Computed values

| formula | system | method | remark | log10 k_f (k_f in s⁻¹, ZPE-corrected) at 125 °C | log10 k_f (k_f in s⁻¹, ZPE-corrected) at 400 °C |
|---|---|---|---|---|---|
| regular O site near the interface between amorphous InGaZnO4 and amorphous Al2O3 on top of it | 2.0 Å into the amorphous Al2O3 from interface 2, total charge +1, reaction: O-H → H on another O, sought towards the channel's middle | r²SCAN + transition-state theory with a kT/h prefactor | one path at one site in one model; not checked against measurements | 10.1 | 11.5 |